(11-20)-oriented CsRbY<sub>2</sub>Se<sub>4</sub> surface in P-6m2, 8.4 Å slab by r²SCAN -> conduction band minimum below the vacuum level 1.98 eV
Cd2Zn3SSe4 in C2, (100) surface, 4.6 Å film by HSE06 -> conduction band minimum below the vacuum level 4.20 eV